First-principles data

Formula & Symmetry & System & Method & Average volume per atom [Å³/atom] \\
\hline
FI₂KSn & P2₁/m & (001) in-plane biaxial strain of +3% & HSE06+D3(BJ) & 30.9 \\
rock salt barium oxide & Fm-3m & under 4 GPa pressure & DFT-r2SCAN & 20.3 \\
CoNi₃ & I4/mmm & - & optB86b-vdW & 10.6 \\
CaSe₄SiTl₂ & I-42m & - & DFT-r2SCAN & 28.3 \\